DFT results

At the r2SCAN level, an O atom (bonded to 1 Ga and 2 Zn; 1.74 Å from the defect) at interstitial H (charge +1; as a hydroxyl; nearest metals In at 2.5 Å, In at 2.7 Å, In at 2.7 Å, Zn at 2.7 Å and Ga at 2.7 Å) in a-InGaZnO4 (cooling rate 3 K/ps) (remark: such values missed their lab check; a learned potential made the glass) shows a ¹⁷O quadrupolar coupling constant C_Q of 3.62 MHz and a quadrupolar asymmetry of 0.52.
At the r2SCAN level, interstitial Mn in WN (space group Pm-3m) (remark: not checked against measurements) shows a solution energy of Mn relative to bulk Mn of -0.11 eV.